DFT results

Within harmonic transition-state theory on optB88-vdW//rev-vdW-DF2, the elementary step CHNH(ad) → CH(ad) + NH(ad) on ε-TaN(101̄1) terminated by N atoms (remark: the same calculation in rev-vdW-DF2 missed its lab check on barriers) is found to have a log10 of the forward rate constant in s⁻¹ (200 °C) of -3.4, a log10 of the forward rate constant in s⁻¹ (300 °C) of -0.4, a log10 of the forward rate constant in s⁻¹ (400 °C) of 1.7 and a log10 of the backward rate constant in s⁻¹ (300 °C, per site at unit coverages) of -9.6.